Simulation summary

Crystal & Symmetry & Theory & Result \\
\hline
tetragonal ReAlSi & P4/nmm & HSE & calculated minimum vertical gap between the valence and conduction bands 1.67 eV; crystallographic density Dx 9.95 g/cm^3; energy above the convex hull of competing phases -131 meV/atom \\
monoclinic W₃Si₂O₁₂ & C2/c & r2SCAN+U & ΔHf -2.42 eV/atom \\